With HSE06 on r2SCAN+rVV10 geometries, we obtain for polar orthorhombic (Pca21) ZrO2 with Ge on 6.25% of the cation sites ((111) film at -2% biaxial strain, one quasi-random Zr30Ge2O64 cell, uniform polarization reversal with oxygen crossing the cation planes, through Pbcm) (remark: not checked against measurements) a switching barrier of 156.4 meV per formula unit. With r²SCAN, we obtain for Y-doped wurtzite Al₀.₆₇Sc₀.₃₃N with Y on 12.5% of cation sites (stress-free, one quasi-random Al26Sc16Y6N48 cell, uniform polarization reversal through the layered hexagonal structure) (remark: not checked against measurements) a switching barrier of 101.9 meV per formula unit and an energy of the reversed state relative to the start, with the dopants left in place of 8.3 meV per formula unit. With PBEsol, we obtain for polar o-ZrO₂ with 6.25% of the cations replaced by Y and 1.56% of the O sites left vacant as compensation ((001) film at +2% biaxial strain, one quasi-random Zr30Y2O63 cell, uniform polarization reversal through the tetragonal structure) (remark: not checked against measurements; the tetragonal structure is no minimum here, so the path may pass by others) a switching barrier of 34.7 meV per formula unit, an energy of the reversed state relative to the start, with the dopants left in place of 11.5 meV per formula unit and a spontaneous polarization (half the charge switched along c) of 42.1 μC/cm². With HSE06 on r2SCAN+rVV10 geometries, we obtain for B-doped wurtzite AlN with B on 16.7% of cation sites ((0001) film at +3% biaxial strain, one quasi-random Al40B8N48 cell, uniform polarization reversal through the layered hexagonal structure) (remark: not checked against measurements) a switching barrier of 258.0 meV per formula unit. Calculations on Sc-doped wurtzite AlN with Sc on 8.33% of cation sites ((0001) film at +1% biaxial strain, one quasi-random Al44Sc4N48 cell, lowest unconstrained path found for polarization reversal in 48 formula units) with r2SCAN+rVV10 (remark: not checked against measurements) yield a switching barrier of 80.0 meV per formula unit. With r²SCAN, we obtain for polar o-ZrO₂ with 6.25% of the cations replaced by Gd and 1.56% of the O sites left vacant as compensation ((001) film at -3% biaxial strain, one quasi-random Zr30Gd2O63 cell, uniform polarization reversal with oxygen crossing the cation planes, through Pbcm) (remark: not checked against measurements) a switching barrier of 119.1 meV per formula unit, an energy of the reversed state relative to the start, with the dopants left in place of 18.6 meV per formula unit and a spontaneous polarization (half the charge switched along c) of 68.9 μC/cm². With HSE06 on r2SCAN+rVV10 geometries, we obtain for wurtzite-type GaN with beryllium substituted on 16.7% and tin on 16.7% of the cation sites (stress-free, one quasi-random Ga32Be8Sn8N48 cell, lowest unconstrained path found for polarization reversal in 48 formula units) (remark: not checked against measurements) a switching barrier of 91.3 meV per formula unit. Calculations on Sc-doped wurtzite GaN with Sc on 41.7% of cation sites ((0001) film at +2% biaxial strain, one quasi-random Ga28Sc20N48 cell, lowest unconstrained path found for polarization reversal in 48 formula units) with r²SCAN (remark: not checked against measurements) yield a switching barrier of 58.9 meV per formula unit. Calculations on wurtzite Al0.75Sc0.25N with La on 8.33% of the cation sites ((0001) film at -3% biaxial strain, one quasi-random Al32Sc12La4N48 cell, uniform polarization reversal through the layered hexagonal structure) with PBEsol (remark: not checked against measurements) yield a switching barrier of 442.6 meV per formula unit, an energy of the reversed state relative to the start, with the dopants left in place of 16.2 meV per formula unit and a spontaneous polarization (half the charge switched along c) of 126.3 μC/cm². With r2SCAN+rVV10, we obtain for polar orthorhombic (Pca21) Hf0.5Zr0.5O2 with La on 6.25% of the cation sites and F on 3.12% of the anion sites (stress-free, one quasi-random Hf15Zr15La2O62F2 cell, lowest unconstrained path found for polarization reversal in 32 formula units) (remark: not checked against measurements; the saddle is unconfirmed) a switching barrier of 43.4 meV per formula unit. Calculations on wurtzite-type GaN with zinc substituted on 16.7% and titanium on 16.7% of the cation sites (stress-free, one quasi-random Ga32Zn8Ti8N48 cell, uniform polarization reversal through the layered hexagonal structure) with PBEsol (remark: not checked against measurements) yield a switching barrier of 286.9 meV per formula unit, an energy of the reversed state relative to the start, with the dopants left in place of -0.6 meV per formula unit and a spontaneous polarization (half the charge switched along c) of 130.0 μC/cm². Calculations on Mg-doped wurtzite GaN with 6.25% cation substitution and compensating N vacancies on 2.08% of N sites (stress-free, one quasi-random Ga45Mg3N47 cell, lowest unconstrained path found for polarization reversal in 48 formula units) with r2SCAN+rVV10 (remark: not checked against measurements) yield a switching barrier of 100.2 meV per formula unit. Calculations on polar orthorhombic (Pca21) HfO2 with Sc on 3.12% of the cation sites and Ta on 3.12% of the cation sites (stress-free, one quasi-random Hf30ScTaO64 cell, uniform polarization reversal with the polar and spacer layers swapping roles) with HSE06 on r2SCAN+rVV10 geometries (remark: not checked against measurements; may be too low, as this method's own top may lie elsewhere) yield a switching barrier of 42.0 meV per formula unit. Calculations on wurtzite GaN with Sc on 50% of the cation sites ((0001) film at -3% biaxial strain, one quasi-random Ga24Sc24N48 cell, lowest unconstrained path found for polarization reversal in 48 formula units) with r²SCAN (remark: not checked against measurements) yield a switching barrier of 77.0 meV per formula unit. Calculations on polar o-ZrO₂ with 3.12% of the cations replaced by Zn and 1.56% of the O sites left vacant as compensation (stress-free, one quasi-random Zr31ZnO63 cell, uniform polarization reversal with oxygen crossing the cation planes, through Pbcm) with r²SCAN (remark: not checked against measurements) yield a switching barrier of 134.1 meV per formula unit, an energy of the reversed state relative to the start, with the dopants left in place of 0.0 meV per formula unit and a spontaneous polarization (half the charge switched along c) of 67.3 μC/cm². Calculations on polar orthorhombic ZrO₂ (space group Pca2_1) with 6.25% of the cations replaced by Ga and 3.12% of the anions replaced by F (stress-free, one quasi-random Zr30Ga2O62F2 cell, uniform polarization reversal with the polar and spacer layers swapping roles) with r2SCAN+rVV10 (remark: not checked against measurements) yield a switching barrier of 45.2 meV per formula unit, an energy of the reversed state relative to the start, with the dopants left in place of 35.3 meV per formula unit and a spontaneous polarization (half the charge switched along c) of 45.6 μC/cm².